| formula | space group | functional | result |
|---|---|---|---|
| BaSrZrPbO6 | F-43m | SevenNet-l3i5 (machine-learned potential) | lowest optical phonon at the zone centre (negative if imaginary) -148.0 cm⁻¹ |
| Nb2MoGeSi5 | Cm | PET-OMat-S (machine-learned potential) | lowest optical phonon at the zone centre (negative if imaginary) 140.2 cm⁻¹ |
| Pb₃GeSn₂ | Imm2, no. 44 | MACE-MPA-0 (machine-learned potential) | lowest optical phonon at the zone centre (negative if imaginary) 25.13 cm⁻¹ |
| ordered SnZr₀.₅Ti₀.₅O₃ | Amm2, no. 38 | DFT (PBE) | lowest optical phonon at the zone centre (negative if imaginary) -99.12 cm⁻¹; mean electronic relative permittivity 6.417; long-wavelength refractive index (mean over directions) 2.533 |